{"formula": "TaNb6In", "sg": "Pm-3", "xc": "DFT (r2SCAN)", "absorption cross section per particle volume (C_abs/V) for a small sphere immersed in water, 400 to 700 nm [μm²/μm³]": 13, "absorption cross section per particle volume (C_abs/V) for a small sphere immersed in water, 700 to 1350 nm [μm²/μm³]": 3.3}
{"formula": "IrBiAs", "sg": "P2_1/c", "xc": "DFT (r2SCAN)", "conduction-band effective mass [m_0]": 0.33}
{"formula": "Ba4CaMg3", "sg": "Pmmm", "xc": "DFT (r2SCAN)", "average net Bader charge per Ba atom [e]": 0.83, "average net Bader charge per Ca atom [e]": 0.11, "average net Bader charge per Mg atom [e]": -1.15}
{"formula": "CaMg5Sn6", "sg": "Immm", "xc": "DFT (r2SCAN)", "reflectance at 450 nm [%]": 66, "reflectance at 550 nm [%]": 68, "reflectance at 633 nm [%]": 72, "reflectance at 650 nm [%]": 74}
{"formula": "CaScAu2", "sg": "P4/mmm", "xc": "DFT (r2SCAN)", "DOS at the Fermi level (SOC included) [per eV per atom]": 0.53}
{"formula": "Ca3PdCu8", "sg": "R3m", "xc": "DFT (r2SCAN)", "CIELAB lightness L*": 80, "a* value": 0.00, "colour coordinate b*": 2, "chroma C*": 2}
{"formula": "SrAuBi", "sg": "P6_3/mmc", "xc": "r2SCAN+rVV10", "Au–Bi nearest-neighbor distance [Å]": 2.79, "Sr–Au nearest-neighbor distance [Å]": 3.54}
{"formula": "Ru2O5", "sg": "C2/m", "xc": "DFT (r2SCAN)", "remark": "With all its spins parallel, the crystal lies 106 meV per spin above this order in r2SCAN, which is far less than in the model. So its spins don't follow the model, and none of these values can be relied on", "Θ_CW [K]": -1020}
{"formula": "Tl3Zn2CrF9", "sg": "C2/m", "xc": "r2SCAN+U shifted to the HSE06 gap", "refractive index for 589 nm light polarised parallel to the c-axis": 1.83, "b-axis refractive index at 589 nm": 1.83, "refractive index at 589 nm normal to the bc plane": 1.85}
{"formula": "Sr2Mg3In4", "sg": "Cmce", "xc": "DFT (r2SCAN)", "occupation n_5s per In atom": 1.5, "band center ε_5s − E_F of occupied In states [eV]": -5.37, "occupation n_5p per In atom": 2.9, "band center ε_5p − E_F of occupied In states [eV]": -2.07}
{"formula": "YZrTe3", "sg": "P2_1/m", "xc": "r2SCAN+rVV10", "Y 4d PDOS at E_F (states/eV/Y atom)": 0.075, "Zr 4d PDOS at E_F (states/eV/Zr atom)": 0.42, "Te 5s PDOS at E_F (states/eV/Te atom)": 0.002, "Te 5p PDOS at E_F (states/eV/Te atom)": 0.033}
{"formula": "AgScSnS3", "sg": "Cmcm", "xc": "r2SCAN shifted to the HSE06 gap", "computed E_onset − E_g [eV]": 0.45, "photon energy hν at the 10 per micron onset of direct absorption [eV]": 2.19, "direct-transition absorption coefficient α(589 nm) [per μm]": 4.1, "maximum theoretical PV efficiency for a 0.5-micrometer-thick absorber (direct absorption only) [%]": 15.7}